When the gas-phase dissociative ionization e⁻ + SiFBr2 → SiBr2 + F⁺ + 2 e⁻ is calculated with ωB97M-V//ωB97X-D3(BJ) (remark: not checked against measurements), the thermochemical onset at 0 K is 21.93 eV.

We ran r2SCAN-D4//ωB97X-D3(BJ) on the gas-phase dissociative electron attachment e⁻ + HfCl4(OMe2) → HfCl4⁻ + Me2O (remark: not checked against measurements) and found that its thermochemical onset at 0 K is -0.42 eV.

When the gas-phase ion-pair formation e⁻ + Ge(SiMe3)Cl3 → GeCl3⁻ + SiMe3⁺ + e⁻ is calculated with ωB97M-V//ωB97X-D3(BJ) (remark: not checked against measurements), the thermochemical onset at 0 K is 5.62 eV.

We ran PBE0-D3(BJ)//ωB97X-D3(BJ) on the gas-phase dissociative electron attachment e⁻ + LuH3 → LuH2⁻ + H (remark: not checked against measurements) and found that its thermochemical onset at 0 K is 2.04 eV.

When the gas-phase dissociative ionization e⁻ + ZnEt2(SMe2) → ZnEt2 + Me2S⁺ + 2 e⁻ is calculated with r2SCAN-D4//ωB97X-D3(BJ) (remark: not checked against measurements), the thermochemical onset at 0 K is 8.70 eV.

When the gas-phase ion-pair dissociation e⁻ + IrOBr4 → IrOBr3⁺ + Br⁻ + e⁻ is calculated with ωB97M-V//ωB97X-D3(BJ) (remark: not checked against measurements), the thermochemical onset at 0 K is 7.19 eV.

When the TiCl⁻ + H dissociation channel of electron attachment to an isolated TiHCl molecule is calculated with ωB97M-V//ωB97X-D3(BJ) (remark: not checked against measurements), the thermochemical onset at 0 K is 1.68 eV.

When MnO2⁺ formation from gas-phase MnO2Cl (e⁻ + MnO2Cl → MnO2⁺ + Cl + 2e⁻) is calculated with B2GP-PLYP-D3(BJ)//ωB97X-D3(BJ) (remark: not checked against measurements; the double hybrid and the other functionals disagree; a ground state's spin is unsure; spin-contaminated; an electronic state is unsure), the thermochemical onset at 0 K is 15.39 eV.